1. diplatinum silicide (P31m, No. 157), iron substitutional on platinum (11-fold site), substituted fraction x = 1/18: HSE06 density of electronic states g(E) within roughly 0.4 eV on either side of the Fermi level 0.125 states/eV per atom, spin polarization near the Fermi level -18.74 %, net spin magnetization integrated over the cell 3.01 μB, largest local spin magnetic moment μ_spin 3.011 μB
2. W3MoSi8 (P4/mmm, No. 123): PBEsol density of electronic states g(E) within roughly 0.4 eV on either side of the Fermi level 0.130 states/eV per atom
3. Nb2AlSb3 (P-4m2, No. 115), neutral helium in an interstitial position, 24-atom supercell: r2SCAN+SOC density of electronic states g(E) within roughly 0.4 eV on either side of the Fermi level 0.240 states/eV per atom
4. δ-Pd2Al3, gallium substitutional on palladium, substituted fraction x = 1/12: PBEsol density of electronic states g(E) within roughly 0.4 eV on either side of the Fermi level 0.221 states/eV per atom
5. Ca2Mg3Zn (R-3m), In substituting for Zn, 1 in 4: HSE06 density of electronic states g(E) within roughly 0.4 eV on either side of the Fermi level 0.523 states/eV per atom
6. (100) nickel bismuthide surface (Cmcm, No. 63), 5.5 Å thick: PBEsol (remark: doubtful) density of electronic states g(E) within roughly 0.2 eV on either side of the Fermi level 0.533 states/eV per atom
7. MgCd2HgS4 (P3m1), neutral S-on-Hg antisite, 32-atom cell: PBEsol computed largest spacing between adjacent energy levels near the Fermi level 0.832 eV, computed E_gap (HOMO-LUMO) 0.832 eV
8. MgHf4Zn5 (P4/mmm, No. 123): HSE06 density of electronic states g(E) within roughly 0.2 eV on either side of the Fermi level 0.297 states/eV per atom
9. Si4GeSn3 (P3m1, No. 156): PBEsol density of electronic states g(E) within roughly 0.4 eV on either side of the Fermi level 0.060 states/eV per atom
10. (110) silver chloride surface (P42/mnm, No. 136), 22.5 Å thick: HISS (remark: doubtful: the cells may differ in a second way, such as a distortion that only some of them made, so their differences needn't come from the stated change) EA 4.27 eV; vs experiment: AgCl (Fm-3m): electron affinity 3 eV
11. Hg4S2SeTe (I-42m, No. 121), bismuth substitutional on tellurium, substituted fraction x = 1/4: PBEsol (remark: doubtful) net spin magnetization integrated over the cell 0.249 μB, largest local spin magnetic moment μ_spin 0.055 μB
12. W2Al (P-3m1): SevenNet-l3i5 (machine-learned potential) enthalpy of formation 0.08 eV atom⁻¹
13. A15 V3Sn (Pm-3n), Ag substituting for V, 1 in 24: MACE-MPA-0 (machine-learned potential) energy of substitution 1.05 eV
14. MoCoP (Pnma), (100) surface, 11.5 Å film: HSE06 computed bandgap 0.00 eV
15. HfZr2MoN4 (P3m1), Nb substituting for Hf, 1 in 4: r²SCAN density of electronic states g(E) within roughly 0.4 eV on either side of the Fermi level 0.460 states/eV per atom
16. (010) In4GaPAs4 surface (Cm, No. 8), 4.2 Å thick: r2SCAN+rVV10 EA 3.54 eV
17. InSb2O4Br (P4/mmm, No. 123): vdW-DF3-opt2 computed largest spacing between adjacent energy levels near the Fermi level 0.986 eV, computed E_gap (HOMO-LUMO) 0.986 eV
18. (11-20) Pb3CdS2Se2 surface (R-3m, No. 166), 6.2 Å thick: r²SCAN surface energy γ 0.46 J m-2
19. CaCrP2O7 (P-1, No. 2), neutral oxygen vacancy (site 2 of 7), 44-atom supercell: HSEsol (remark: not the ground state) computed largest spacing between adjacent energy levels near the Fermi level 3.962 eV, computed E_gap (HOMO-LUMO) 3.962 eV, net spin magnetization integrated over the cell 16 μB, largest local spin magnetic moment μ_spin 3.327 μB
20. BaMn2Sn2 (I4/mmm), neutral Sn vacancy, 25-atom cell: HSE06 density of electronic states g(E) within roughly 0.4 eV on either side of the Fermi level 0.291 states/eV per atom, net spin magnetization integrated over the cell 0.032 μB, largest local spin magnetic moment μ_spin 4.301 μB
21. (001) Pt2Ni surface (I4/mmm, No. 139), 22.0 Å thick: r²SCAN surface energy γ 1.82 J m-2
22. niobium disulfide (P-6m2, No. 187), phosphorus substitutional on sulfur (site 3 of 4), substituted fraction x = 1/24: MACE-MPA-0 (machine-learned potential) (remark: doubtful: it includes the strain energy of another functional's geometry) energy of substitution 2.27 eV
23. Co2Al3Ga (Pn-3m, No. 224): PBEsol+DMFT largest persistent d-electron local moment in the paramagnet 0.138 μB, maximum equal-time d-shell moment 1.313 μB, quasiparticle mass enhancement factor m*/mb 1.275
24. cubic Laves phase Mg2Th, neutral antisite thorium on the magnesium sublattice, 24-atom supercell, Mg-rich conditions: r²SCAN (remark: doubtful) energy of formation 0.64 eV